Simulation summary

compound; system; method; remark; per-cell infrared absorption intensity for light polarized normal to the surface [km/mol]
α-cristobalite SiO2(101) with 4.9 single silanols per nm²; band of the symmetric C-H stretch of CH3 bonded to N (2 modes per cell) at the reacting site after the step O-SiMe3* + Sn(NMe2)4 → O-Sn(NMe2)3* + SiMe3(NMe2) (earlier: SiMe3(NMe2) binds at O-H and loses NMe2 as HNMe2), 1.6 nm² cell; PBEsol; "not checked against measurements; the product may have lower forms"; 33